Compound	Space group	Functional	Calculated bandgap energy [eV]
LuYTa2O8	C2	HSE06@PBE	6.00